Simulation summary

| Crystal | Symmetry | Method | Result |
|---|---|---|---|
| C<sub>9</sub>H<sub>10</sub>N<sub>2</sub>O<sub>5</sub> | P-1, No. 2 | r²SCAN+rVV10 | incompressibility 16 GPa |
| VNi9In2 | P4/mmm | r²SCAN | ρλ along the worst axis 27.3 ×10⁻¹⁶ Ω m²; spin polarization of the current 6 % |
| Zn<sub>2</sub>Ge<sub>3</sub>O<sub>8</sub> | P4<sub>3</sub>32, No. 212 | r²SCAN | elastic modulus c<sub>11</sub> 215 GPa; elastic modulus c<sub>12</sub> 137 GPa; elastic modulus c<sub>44</sub> 93.7 GPa |
| D03-ordered CrFe<sub>3</sub> | - | r²SCAN | heat of formation 0.14 eV per atom |
| MnPt<sub>2</sub>Cu | P4/mmm, No. 123 | r²SCAN | ρλ along the worst axis 11.9 ×10⁻¹⁶ Ω m² |
| CsCeSiS<sub>4</sub> | Pnma, No. 62 | r²SCAN+rVV10 | mean Bader atomic volume of cesium 38.1 Å3; mean Bader atomic volume of cerium 20.2 Å3; mean Bader atomic volume of silicon 5.4 Å3; mean Bader atomic volume of sulfur 31.9 Å3 |
| CsRb<sub>2</sub>Tl<sub>3</sub>Br<sub>6</sub> | C2/m, No. 12 | r²SCAN+rVV10 | energy above the convex hull 34 meV per atom; cohesive energy E<sub>c</sub> 2.98 eV per atom; volumetric mass density 4.94 g/cm3; DFT+SOC formation energy -1.404 eV per atom |
| K<sub>3</sub>Bi<sub>2</sub>PuTe<sub>6</sub> | C2/m, No. 12 | r²SCAN+rVV10 | electric field gradient (EFG) V<sub>zz</sub> at bismuth nuclei -3.79 ×10²¹ V/m²; Bi quadrupolar asymmetry parameter η<sub>Q</sub> 0.12; abs(C<sub>Q</sub>) for Bi 38.6 MHz; highest-frequency Bi NQR line 6.43 MHz |